First-principles data

Pd8Ga (I4/mmm) was studied in r2SCAN, where its lowest optical phonon frequency at Γ (imaginary shown as negative) equals 102.5 cm⁻¹.
CaBi2SnO6 (R3) (-0.5% axial strain in the [11-20] direction) was studied in r2SCAN, where its lowest optical phonon frequency at Γ (imaginary shown as negative) equals 64.90 cm⁻¹, its average ε_∞ equals 5.037 and its n_∞ (orientational average) equals 2.244.
Within PBEsol, Be2CdZn3Te6 (P3m1) (+1.5% shear strain between [1-100] and [11-20]) is found to have a lowest optical phonon frequency at Γ (imaginary shown as negative) of 24.54 cm⁻¹.
Within HSE06, MgCd2ZnO4 (R3m) is found to have a lowest optical phonon frequency at Γ (imaginary shown as negative) of 38.11 cm⁻¹.
Within PET-OMAD-S (machine-learned potential), NaTlAg2Te2 (P-3m1) is found to have a lowest optical phonon frequency at Γ (imaginary shown as negative) of -25.92 cm⁻¹.
titanium disulfide (P42/mnm) was studied in HISS, where its lowest optical phonon frequency at Γ (imaginary shown as negative) equals 48.72 cm⁻¹.
TiCrNiAl (F-43m) (+2.4% axial strain in the [001] direction) was studied in MACE-MPA-0 (machine-learned potential), where its lowest optical phonon frequency at Γ (imaginary shown as negative) equals 178.8 cm⁻¹.
Within r2SCAN, LT-zirconium molybdate (-0.8% equibiaxial strain in (001)) is found to have a lowest optical phonon frequency at Γ (imaginary shown as negative) of 21.51 cm⁻¹, an average ε_∞ of 3.484 and a n_∞ (orientational average) of 1.867.